Calculations on a (110) slab of CaY₂Au₂CuIn₃ (#38) (slab thickness = 7.1 Å) with HSE06 hybrid DFT (remark: doubtful: it includes the strain energy of another functional's geometry) yield a surface energy σ of 1.1 J/m2.
Calculations on a (100) film of HfZrMo (about 8 Å thick, with Nb for the outermost Zr) with vdW-DF3-opt2 yield a theoretical bandgap energy of 0.0 eV.
Calculations on TaNb₂WS₈ (#187) with r²SCAN+rVV10+SOC yield a near-Fermi-level density of states (DOS, window half-width ≈ 0.4 eV) of 0.503 states/eV per atom.
Calculations on a (112̄0) slab of BaLa₂Pt (#166) (slab thickness = 10.6 Å) with HSE06 hybrid DFT yield a near-Fermi-level density of states (DOS, window half-width ≈ 0.2 eV) of 1.244 states/eV per atom.
Calculations on nickel at the tungsten position (NiW) in WO₃ (#221) (1 of 8 replaced) with PBEsol+SOC (remark: doubtful: the moment doesn't fit the electron count, so bands are partly filled on this k-mesh) yield a total spin magnetic moment of the cell of 1.333 Bohr magnetons, a maximum local spin moment of 0.316 Bohr magnetons and a maximum absolute local orbital moment of 0.034 Bohr magnetons.
With HSE06 hybrid DFT, we obtain for Sr₆TiO₈ (#225) a theoretical widest band gap in the vicinity of the Fermi level of 4.865 eV and a theoretical occupied-unoccupied gap of 4.865 eV.
With DFT (PBEsol), we obtain for a neutral Ca vacancy in CaPtPdGa2 (I-4m2) (25-atom cell, from the pure elements) a formation energy of 3.0 eV.
With DFT (PBEsol), we obtain for a (101) slab of PdAuAl₄ (#123) (slab thickness = 13.7 Å) a theoretical bandgap energy of 0.0 eV.